Ba2LuScAu2Te6 (C2/m) was studied in r²SCAN (remark: doubtful: the cell and its end members may not have kept one structure), where its mixing enthalpy with respect to Cmcm BaScAuTe3 and Cmcm BaLuAuTe3 equals -0.100 meV atom⁻¹.